rev-vdW-DF2 gives a sheet of 2H-VS₂ (1 layer) a WF of 6.13 eV.
GGA-PBE gives a (001) film of VB (about 9 Å thick, with W for the outermost V) a WF of 4.29 eV.